Simulation summary

- Cd9Se3Te5S (P31m), pair in the middle configuration: SCAN (remark: doubtful: it includes the strain energy of another functional's geometry) interaction energy of the pair (negative for attraction) -0.046 eV
- NiCu2Al (I-4m2), neutral point defect Vac_Cu (site 1 of 2), 32-atom supercell: r2SCAN+rVV10 density of states within about 0.4 eV of the Fermi level 0.394 states/eV per atom
- SnGe3S2Se2 (Cm): GW (G0W0 from r2SCAN) theoretical widest gap near the Fermi level 1.322 eV, theoretical gap between filled and empty levels 1.322 eV
- Mg2ZnN2 (I4/mmm), (110) surface, 6.6 Å film: HSE03 theoretical band gap 1.67 eV